DFT results

With PBEsol on HSE06 geometries, we obtain for the C$_\text{i}$–F$_\text{i}$ complex in c-silicon (charge 0, spin 1/2, about Cs symmetry, nucleus: Si with 1 C at 1.85 Å and 3 Si at 2.34 to 2.46 Å, 1.85 Å from the atom with the most spin) (remark: sensitive to the k-mesh; the isotropic part lacks core polarization) an A$_{iso}$(²⁹Si) of 14.1 MHz and a ²⁹Si anisotropic hyperfine parameter b (with A∥ = a + 2b) of 0.37 MHz. Calculations on the N$_\text{C}$–V$_\text{Si}$ complex in 4H-silicon carbide (4H polytype, charge 0, spin 3/2, on the hexagonal site of C and the quasi-cubic site of Si, about Cs symmetry, nucleus: Si with 4 C at 1.84 to 1.89 Å, 1.84 Å from the atom with the most spin, mean of 2 alike) with PBEsol on HSE06 geometries (remark: a state with opposed spins is lower; not HSE06's ground state; the isotropic part lacks core polarization) yield an A$_{iso}$(²⁹Si) of 9.04 MHz and a ²⁹Si anisotropic hyperfine parameter b (with A∥ = a + 2b) of 0.08 MHz.